1. a single Nb adatom on Pt(100): r2SCAN+rVV10 (remark: the adatom is metastable, as it's lower once it enters or rearranges the surface) minimum adatom–Pt distance in the ground-state adsorption geometry 2.45 Å, adatom z coordinate at its ground-state site, with the clean surface's topmost atom at z = 0 1.51 Å, q_Bader at the most stable adsorption site 1.48 e, absolute value of the Hirshfeld-projected spin moment on the adatom, most stable site 0.00 μB